Task: estimate the r²SCAN linear response, Monte Carlo result for chalcopyrite AgFeSe2 in I-42d (transition: Néel).
Answer: Néel point calculated by the linear-response method 750 K